Simulation summary

scalar-relativistic r2SCAN gives a single gas-phase pair of neutral Pd and Ba atoms (lowest electronic state found, classical scattering by the repulsive part of the potential, Ba striking Pd at rest, by laboratory energy) (remark: not checked against measurements) a stopping cross section due to elastic nuclear collisions at 229 eV of 585 eV Å², a stopping cross section due to elastic nuclear collisions at 687 eV of 1180 eV Å², a stopping cross section due to elastic nuclear collisions at 2290 eV of 2280 eV Å² and a stopping cross section due to elastic nuclear collisions at 6871 eV of 3710 eV Å².

r2SCAN ΔSCF predicts that an O atom (bonded to 2 Ti at 1.94 to 2.00 Å and 2 Hf at 2.54 to 2.56 Å; 1.9 Å into the amorphous HfO2 from the electrode's outer plane) in a stack of TiN(001)/amorphous HfO₂/TiN(001) with an excess of 5.2 O atoms nm⁻² (remark: atoms' shifts narrowly missed their lab check; one small model of the interface; the stack has a lower, rebuilt form; the oxide's binding energies are probably too high) has an O 1s core-electron binding energy (CEBE) from the Fermi level, with one-line calibration to experiment of 529.39 eV.

r²SCAN predicts that a Zn atom (bonded to 4 O; 2.18 Å from the defect) at an O vacancy (charge +2; the missing O was bonded to 3 In and 2 Zn; nearest metals Zn at 2.2 Å, In at 2.4 Å, In at 2.4 Å, Zn at 2.4 Å and In at 2.6 Å) in amorphous indium-zinc oxide (1:2 In:Zn) (remark: such values missed their lab check; a learned potential made the glass) has a ⁶⁷Zn quadrupole coupling constant (C_Q) of -12.5 MHz and an asymmetry parameter of the nuclear quadrupole interaction of 0.89.

r2SCAN-D4 on a saddle from the learned potential OrbMol-v2 predicts that the gas-phase addition reaction of MoO₂F₂ with CH₄ giving Mo(CH₃O)(OH)F₂ (remark: not checked against measurements; DFT didn't confirm this saddle) has a relative electronic energy ΔE of the singlet TS (separated reactants as zero) of 305.1 kJ mol⁻¹.

HSE gives a technetium dopant on a hafnium site in monoclinic hafnium oxide (spin magnetic moments of 0 and 1 μB in charge states +3 and +2, respectively) a generalised configuration coordinate offset ΔQ between the +3 and +2 charge states of 2.22 amu^½ Å and a maximum atomic displacement between charge states +3 and +2 of 0.15 angstrom.

scalar-relativistic LDA gives a single gas-phase pair of neutral Br and W atoms (lowest electronic state found, relative to the separate atoms) (remark: not checked against measurements) an energy relative to the separated atoms at R = 0.8 Å of 524.7 eV, an energy relative to the separated atoms at R = 0.9 Å of 323.1 eV and an energy relative to the separated atoms at R = 1 Å of 202.9 eV.

r2SCAN+rVV10 gives Sc-doped monoclinic HfO₂ (P21/c) with Sc on 6.25% of cation sites and charge-compensating vacancies on 1.56% of O sites (clamped to the polar phase's (001) plane at +3% biaxial strain, in its own lowest orientation, one quasi-random Hf30Sc2O63 cell) an effective coordination number (ECN) of Sc of 6.0, an average bond length lav of Sc of 2.130 angstrom, an effective coordination number (ECN) of Hf of 6.6, an average bond length lav of Hf of 2.128 angstrom, an effective coordination number (ECN) of O of 3.4 and an average bond length lav of O of 2.130 angstrom.

r²SCAN gives an oxygen vacancy defect (VO) in quartz-type germanium dioxide (charge 0) (remark: such values missed their lab check) an initial-state ΔEB(O 1s) w.r.t. perfect crystal (one atom at r = 2.8 Å from defect center, higher-valued of 2 site types at this r) of -0.05 eV, an initial-state O 1s core-level binding energy shift relative to the pristine crystal for an atom 2.9 Å from the defect center of -0.21 eV, an initial-state O 1s core-level binding energy shift relative to the pristine crystal for an atom 3.0 Å from the defect center of 0.13 eV, an initial-state O 1s core-level shift (CLS) in binding energy vs. pristine bulk, mean over 2 atoms 3.2 Å from the defect centre of 0.03 eV, an initial-state Ge 2p core-level binding energy shift relative to the pristine crystal for an atom 3.3 Å from the defect center of 0.00 eV and an initial-state O 1s core-level binding energy shift relative to the pristine crystal for an atom 3.5 Å from the defect center of 0.09 eV.

harmonic transition-state theory on r2SCAN+rVV10//rev-vdW-DF2 predicts that the reaction Sc(Me-amd)* + H* → Sc* + HMe-amd* on Sc/Si-terminated ScSi(010) (axes c < a < b) (HMe-amd: N,N'-dimethylacetamidine, Me-amd: N,N'-dimethylacetamidinate) (remark: the same calculation in rev-vdW-DF2 missed its lab check on barriers; the program warned about an electronic state) has a log10 of the forward rate constant in site⁻¹ s⁻¹ at 200 °C and unit coverages of -17.1, a log10 of the forward rate constant in site⁻¹ s⁻¹ at 300 °C and unit coverages of -11.6, a log10 of the forward rate constant in site⁻¹ s⁻¹ at 400 °C and unit coverages of -7.8 and a log10 of the reverse rate constant in s⁻¹ at 300 °C, per site at unit coverages of 11.1.

HSE predicts that B on Be's site in wurtzite BeO (P63mc) (in its lowest form at each charge) (remark: not checked against measurements) has a charge-state transition level (+1/-1) referenced to the VBM of 7.44 eV, a linear pressure coefficient of ε(+1/-1) − E_VBM of 24 meV/GPa and a d[EC − ε(+1/-1)]/dP of 26 meV/GPa.

RPBE gives an O vacancy near the interface of amorphous HfO2 on amorphous SiO2 (5.4 Å into the amorphous SiO2 from interface 1, total charge 0, reaction: Si-Si + H2 → Si-H + H-Si) (remark: one path at one site in one model; not checked against measurements) a forward reaction barrier of 3.53 eV.

PBE0-D3(BJ)//ωB97X-D3(BJ) predicts that the polar dissociation of an isolated SiH₃(SH) molecule to SiH₃⁺ and SH⁻ by electron impact (remark: not checked against measurements) has a thermochemical onset at 0 K of 9.67 eV.

r2SCAN+rVV10 gives HfI4 adsorbed on bare Pt(111) (1.07 nm² cell) (remark: its electronic state is in doubt) a shortest distance from the molecule's Hf to the surface's Pt of 2.58 angstrom, a shortest distance from the molecule's I to the surface's Pt of 2.67 angstrom, a largest relative Hf–I bond length change (elongation) in the adsorbed molecule of 16 % and a net Bader charge of the adsorbed molecule of 1.00 e.

a collision-limit estimate on ωB97M(2)//PBE0-D3(BJ) with Lindemann falloff gives the gas-phase reaction WOBr4 → WBr4 + O (remark: not checked against measurements) a log₁₀ kub (s⁻¹), upper bound at T = 300 °C and p(N₂) = 100 Pa of -36.3.

rev-vdW-DF2//r2SCAN+rVV10 predicts that the reaction Hf(OiPr)4 → Hf(OiPr)3* + OiPr* (Hf(OiPr)4 = tetraisopropoxohafnium) on OH-terminated amorphous Ta₂O₅ (4.7 OH nm⁻²) (1.27 nm² cell) (remark: r2SCAN+rVV10 missed its lab check on barriers; crowded by its periodic images; one patch of a glass that a learned potential made; the saddle may be that of another motion; the slab has a lower form) has an apparent activation energy relative to the separated reactants of -1.56 eV.

PBE0-D3(BJ) predicts that the gas-phase reaction SbH2I → SbH2 + I has a bond dissociation enthalpy at 298 K of 211.2 kJ mol⁻¹ and a reaction entropy at 298 K and 1 bar of 117 J/(mol K).